Simulation summary

cubic CoRuTiGe (F-43m) / PET-OMat-S (machine-learned potential) / bulk modulus B_0: 197 GPa
triclinic Sb₄In₂SeS₇Cl₂ (P1) / PET-OMAD-S (machine-learned potential) / bulk modulus B_0: 50 GPa
monoclinic ZrMgK₂Se₃S (Pm) / PET-MAD-S 1.6 (machine-learned potential) / bulk modulus B_0: 44 GPa
cubic Mg₄SeO₃ (Pm-3m) / GGA-PBEsol / bulk modulus B_0: 110 GPa
trigonal Pt₂YBaP₂ (P-3m1) / MACE-MPA-0 (machine-learned potential) / bulk modulus B_0: 93 GPa
orthorhombic Co₂FeScSb₂ (Pmn2₁) / GGA-PBEsol / bulk modulus B_0: 133 GPa
hexagonal Al₃Ni₂CoHf₃ (P-62m) / SevenNet-0 (machine-learned potential) / bulk modulus B_0: 129 GPa
tetragonal FeLiCl₄ (I-4) / PET-OMat-S (machine-learned potential) (remark: doubtful: it relaxed to a cell whose proportions differ from the given one's by over 8%) / bulk modulus B_0: 4 GPa